First-principles data

a-InGaZnO$_4$, O atom (of a hydroxyl; neighbours Ga at 1.86 Å (which has 4 O), Zn at 2.04 Å (4 O), Zn at 2.48 Å (5 O); H at 0.985 Å; 0.99 Å from the defect) at interstitial H (charge +1; as a hydroxyl; nearest metals Zn at 2.3 Å, Ga at 2.5 Å, Zn at 2.6 Å, Ga at 2.7 Å and Zn at 3.4 Å) / LAK with a full core hole on r2SCAN geometries (remark: such values missed their lab check; a learned potential made the glass) / change in oxygen K-edge X-ray absorption onset energy from that of the same atom without the defect: 2.08 eV / O K-edge absorption centroid shift relative to the same atom without the defect: 0.88 eV